Computed values

According to r2SCAN + T-matrix and Boltzmann transport, a Sb atom occupying a Ga lattice site in ZnInGaO4 (R3m) (ordered model, q = +2, n_def = 1×10²⁰ cm⁻³, T = 300 K, BTE-RTA without phonon-carrier scattering) (remark: this method missed its lab check on dopants that give free carriers; the defect's scattering is probably a little low; the real, disordered material conducts heat much less well) has a phonon mean free path at 50% cumulative thermal conductivity of 200 nm.

At the optB88-vdW//rev-vdW-DF2 level, the reaction Ru(acac)2(CO)2* + O* → Ru(CH3C(O)CHC(CH2)O)(acac)(CO)2* + OH* on Ru(10-15) precovered with 5.9 O per nm² (1.69 nm² cell, acac: acetylacetonate) (remark: the same calculation in rev-vdW-DF2 missed its lab check on clean surfaces' barriers; the layer rearranges into a higher form than its reference, and a lower one may exist; the search may have missed a lower arrangement of the layer) shows an energy barrier measured from the isolated adsorbed reactants of 1.49 eV.

At the rev-vdW-DF2 level, the band of the umbrella of CH3 bonded to O (one mode per cell) at the reacting site after the step O-HfCl3* + MeOH → O-HfCl2(OMe)* + HCl (earlier: HfCl4 binds at O-H and loses Cl as HCl) on α-cristobalite SiO2(101) with 4.9 single silanols per nm² (1.6 nm² cell) (remark: such values missed their lab check in r2SCAN+rVV10; the product may have lower forms) shows a band position (harmonic approximation) of 1426 cm⁻¹.

According to ωB97M-V//r2SCAN+rVV10, the reaction Hf* + 4 F* + 2 NH3(g) → Hf vacancy + HfF4(NH3)2(g) at a top Hf atom (originally bonded to 6 F) on amorphous form of HfOF2 (1.39 nm² surface cell) (remark: not checked against measurements; one site of one small amorphous model) has an overall reaction energy, normalized per atom removed of 1.03 eV.

At the r2SCAN+rVV10 level, the reaction Al-N + NH3 → Al-NH2 + H-N of one molecule with one Al-N bond in vitreous Al3O3N (scission of one typical 1.91 Å bond, first shell of attacked Al: 1 O + 3 N, of departing N: 4 Al, Al–N–Al angles involving this bond 87°, 113° and 114°) (remark: this method missed its lab check on reaction energies; a learned potential made the glass; other bonds change too; the search is unsure in glasses with a metal; the attacked bond doesn't fully break) shows an energy of the product minus that of the free molecule plus the empty glass of 1.88 eV.

According to PBEsol on HSE06 geometries, Nb on Zr's site next to a vacancy of O in monoclinic ZrO2 (P21/c) (charge +2, spin 1/2, on the O site with 3 Zr at a mean 2.09 Å, about C1 symmetry, nucleus: O with 1 Nb at 1.93 Å and 2 Zr at 2.18 to 2.24 Å, 1.93 Å from the atom with the most spin) has a ¹⁷O isotropic hyperfine coupling constant of 2.10 MHz, a ¹⁷O dipolar hyperfine coupling T (A∥ = a_iso + 2T) of -2.73 MHz and a ∫(ρ↑ − ρ↓) dV over the atom's Voronoi cell of 0.021 electrons.

According to r2SCAN+rVV10, a Zr atom (bonded to 3 N and 5 C, and to Si and Ni of the surface) of intact adsorbed ZrCp(NMe2)3 on bare NiSi(010), in the setting Pnma, whose b is the shortest axis (coverage 0.44 per nm²) (remark: the thin slab distorts; the surface is metastable, as it has a lower form; partly dissociated, with a bond stretched by over 18%) has a minimum Zr–N bond length of 2.08 angstrom, a largest bonded Zr–N distance of 2.62 angstrom, a minimum Zr–C bond length of 2.52 angstrom, a largest bonded Zr–C distance of 2.62 angstrom, an adsorbate–substrate bond distance d(Zr–Si) of 3.05 angstrom and an adsorbate–substrate bond distance d(Zr–Ni) of 3.22 angstrom.

At the DD-PBE0 on r2SCAN+rVV10 geometries level, a periodic (111) heterostructure of alternating SrTiO3 and BaZrO3 perovskite layers (1 + 1 cation planes per period, cell relaxed to zero stress, I-4) (remark: not checked against measurements; its symmetry isn't settled) shows a calculated band-gap energy of 4.2 eV.

According to r2SCAN on HSE06 geometries, the Si-Nb pair (Si_Hf–Nb_Hf) in monoclinic HfO2 (charge -2, spin 1/2, about C1 symmetry, nucleus: Si with 3 O at 1.65 to 1.70 Å, part of the defect, 3.71 Å from the atom with the most spin) (remark: may be spin-contaminated) has a ∫(ρ↑ − ρ↓) dV over the atom's Voronoi cell of -0.598 electrons.

According to r2SCAN+rVV10, an N atom (bonded to 2 C and Si, and to Pt of the surface; one of 2 alike) of intact adsorbed SiMe2(NMe2)2 on adsorbate-free Pt (111) facet (coverage 0.94 × 10¹⁴ cm⁻²) has a r(N-C) of 1.49 angstrom, a r(N-Si) of 1.81 angstrom, an adsorbate–substrate bond distance d(N–Pt) of 2.24 angstrom and a height above the topmost non-hydrogen atom of the adsorbate-free surface of 2.4 angstrom.

According to PBEsol on rescaled r2SCAN geometries (VASP), As substituting for Al at an intrinsic stacking fault (ISF) on (111) in AlN (F-43m) (charge state 0, relative to its bulk site) (remark: not checked against measurements; a lower structure may be missing) has a site energy at 0.3 Å from the fault center toward the cation face (hexagonal stacking) of 0.145 eV, a site energy E_site in hexagonal (ABA) stacking at a distance of 2.2 Å from the central plane of the fault in the anion-face direction of 0.147 eV and a site energy at 4.7 Å from the fault center toward the anion face (cubic stacking) of -0.041 eV.

According to DFT-r2SCAN, He bound to the Ir vacancy in IrO2 (P42/mnm) (He coordinated by 6 O) has a QTAIM atomic charge q(He) of -0.02 e and a V_Bader(He) of 5.3 Å³.

At the DFT-HSE06 level, the H-Sc pair (H_i–Sc_Hf) in ordered Hf0.5Zr0.5O2 (Pc) (polar orthorhombic phase, Hf and Zr in alternate (001) planes, charge +1, spin 1/2, about C1 symmetry, nucleus: O with 1 Hf at 2.03 Å, 1 Sc at 2.11 Å and 1 Zr at 2.16 Å, 2.65 Å from the atom with the most spin) (remark: the sign means little, as η is near 1) shows a ¹⁷O C_Q of 1.13 MHz and an EFG asymmetry parameter η of 0.91.

According to DFT-r2SCAN, an O atom (bonded to 3 Ga; 3.30 Å from the defect) at an O vacancy (charge 0; the missing O was bonded to 4 Ga; nearest metals Ga at 1.2 Å, Ga at 1.7 Å, Ga at 2.2 Å, Ga at 2.5 Å and Ga at 3.5 Å) in amorphous Ga2O3 (remark: not checked against measurements; a learned potential made the glass; with the core hole its sign may differ) has an O 1s binding energy shift without final-state effects, relative to the O average in the defect-free film of 0.43 eV and a change in the atom's initial-state O 1s binding energy on introducing the defect of 0.05 eV.

According to HSE06 ΔSCF on r2SCAN geometries, the H-S pair (H_i–S_As) in CuAu-I ordered In0.5Ga0.5As (P-4m2) (In and Ga in alternate (001) planes (the real alloy is mostly random), charge 0, atom: In with 1 S at 2.57 Å and 3 As at 2.61 to 2.63 Å, 2.6 Å from the defect) (remark: such values missed their lab check, which had only other elements; one k-point can split like atoms by about 0.3 eV) has an In 3d core-level shift relative to the perfect crystal of 0.29 eV.

According to rev-vdW-DF2, the band of the skeletal bend at Hf bonded to Ge and three N (mixed with the skeletal bend at N bonded to two C and Hf; torsion of CH3 bonded to N; one mode per cell) at the reacting site after the step Ge-H* + Hf(NMe2)4 → Ge-Hf(NMe2)3* + HNMe2 on Ge(111) with 100% of its topmost atoms present as Ge–H (one H each) (cell area 1.2 nm²) (remark: not checked against measurements; the product may have lower forms) has an infrared intensity I_⊥ (per cell, field perpendicular to the surface plane) of 7.4 km/mol.

According to r2SCAN+rVV10, the reaction W-O + HCl → W-Cl + H-O of one molecule with one W-O bond in vitreous WO3 (at one 1.69 Å bond picked as typical, with the attacked W bonded to 5 O, and the leaving O to 1 W, before the molecule comes) (remark: a learned potential made the glass; its cells are open ones, with large voids) has a net charge on the attacked W by Bader partitioning of 2.98 e and a Bader charge on the leaving O atom of -0.78 e.

At the DD-PBE0 on HSE06 geometries level, the vacancy-N pair (V_La–N_O) in hexagonal La2O3 (P-3m1) (charge -3, spin 1/2, on the O site with 6 La at a mean 2.73 Å, about C1 symmetry, nucleus: O with 4 La at 2.36 to 2.40 Å, 3.0 Å from the atom with the most spin) shows a ¹⁷O isotropic hyperfine coupling constant of -0.13 MHz, a ¹⁷O dipolar hyperfine coupling T (A∥ = a_iso + 2T) of -0.90 MHz, a ¹⁷O C_Q of 0.31 MHz and a ∫(ρ↑ − ρ↓) dV over the atom's Voronoi cell of 0.004 electrons.

According to DD-RSH-CAM, interstitial B in CuAu-ordered GaAlAs2 (P-4m2) (an ordered alloy) has a d_min(B–As), q = 0 of 1.92 angstrom.

According to DFT-r2SCAN, an O atom (bonded to 2 In, 1 Ga and 1 Zn; 3.30 Å from the defect) at an O vacancy holding two H (charge 0; as two H on metals; the missing O was bonded to 1 In, 2 Ga and 1 Zn; nearest metals Ga at 1.7 Å, Zn at 1.8 Å, In at 2.2 Å, Ga at 3.1 Å and In at 3.7 Å) in a-InGaZnO (In:Ga:Zn = 2:1:1) (remark: not checked against measurements; a learned potential made the glass; with the core hole its sign may differ) has an O 1s binding energy shift without final-state effects, relative to the O average in the defect-free film of 0.11 eV and a change in the atom's initial-state O 1s binding energy on introducing the defect of -0.39 eV.

At the DFT-PBEsol level, Ti at the Σ5 (210)[001] symmetric tilt grain boundary in bcc W (one solute atom per 0.90 nm²) (remark: only its sign in r2SCAN was checked against measurements) shows a Rice-Wang ΔW_sep per solute, no solute migration to a better surface site after cleavage (< 0 embrittling) of -0.19 eV.

At the LAK with a full core hole on r2SCAN geometries level, an O atom (neighbours Zn at 1.94 Å (which has 4 O), Zn at 1.94 Å (5 O), Zn at 2.10 Å (4 O), In at 2.19 Å (6 O)) in a-InGaZnO (In:Ga:Zn = 2:1:3) (pristine structure from quench run 6, 1 eV line broadening, absolute energy scale set by the measured peak of ZnO) (remark: not checked against measurements; a learned potential made the glass) shows an absolute height of the 1st of 2 peaks in the oxygen K-edge absorption spectrum of 0.75 Mb and a σ_peak (O K-edge, 2nd of 2 peaks) of 1.08 Mb.

According to B2GP-PLYP-D3(BJ)//ωB97X-D3(BJ), the gas-phase dissociation SeH(NHtBu) → SeH + NHtBu (remark: not checked against measurements) has a bond dissociation energy at 0 K of 2.21 eV.

According to DFT-HSE06, yttrium and fluorine co-doped monoclinic Hf0.5Zr0.5O2 (P21/c) with cation-site and anion-site dopant fractions of 12.5% and 6.25% respectively (no applied stress, one SQS realization with cell contents Hf14Zr14Y4O60F4) has an ε_r^S (static, mean) of 17.4, a lowest principal clamped static permittivity ε^S of 15.1, an intermediate principal low-frequency dielectric constant at constant strain, ionic plus electronic of 18.0 and a maximum principal static dielectric constant, strain-clamped of 19.0.